Calculations on Zn2SSe (R3m) with LDA yield a volume of 20.5 Å³/atom.
Calculations on tetradymite-type Sb2SeTe2 (R-3m) (+0.75% biaxial strain in the (0001) plane) with LDA yield a lowest optical phonon at the zone centre (negative if imaginary) of 54.51 cm⁻¹.
Calculations on GeHfO8Si2 (P2) (lattice fixed to that of HfSnSi2O8) with r2SCAN yield a hole mass (harmonic mean over directions) of 2.515 m_e.
Calculations on Ag3Co3Sn2 (P4mm) (under 10 GPa pressure) with PBE yield a density of states within about 0.2 eV of the Fermi level of 0.747 states/eV per atom, a spin polarisation near the Fermi level of -34.12 % and a largest spin moment on one atom of 0.650 μB.
Calculations on CdHgMgSe3 (P3m1) with PBEsol+D3(BJ) (remark: doubtful: the gap is so narrow that the bands may be inverted) yield a mean electron mass of 0.04 m_e.
Calculations on Al2BaNi2O7 (P-1) with r2SCAN yield a net moment of 0.00 μB/atom.
With SevenNet-l3i5 (machine-learned potential), we obtain for hcp Ag (P63/mmc) a lowest optical phonon at the zone centre (negative if imaginary) of 63.44 cm⁻¹.
In experiments on unstrained O2Ti (anatase, I41/amd), the hole mass is 0.8 m_e. Calculations on anatase O2Ti (I4_1/amd) (biaxially strained by +0.5% in the (110) plane) with RPBE (remark: doubtful) yield a hole mass (harmonic mean over directions) of 1.537 m_e.
With PBEsol, we obtain for a two-dimensional crystal of B2NP (+1.6% uniaxial strain along the shortest lattice vector, other dimensions fixed) a hole mass (harmonic mean over directions) of 0.312 m_e, an energy relative to the unstrained cell of 4.931 meV/atom and a uniaxial stress, positive in tension of 2.763 N/m.
With PET-OMAD-S (machine-learned potential), we obtain for ordered Cd0.25Zn0.75S0.5Se0.5 (P3m1) (lattice fixed to that of MgZn3S2Se2) (remark: without LO-TO splitting) a top optical phonon of 324 cm-1.
In experiments on LaP (Fm-3m), the formation enthalpy is -72.2 kcal/mol (NaCl type). With PET-MAD-S 1.6 (machine-learned potential), we obtain for NaCl-type LaP an energy of formation of -1.82 eV/atom.
Calculations on NbO8Zr3 (R-3m) (under 2.5 GPa pressure) with SevenNet-0 (machine-learned potential) yield a volume of 11.1 Å³/atom.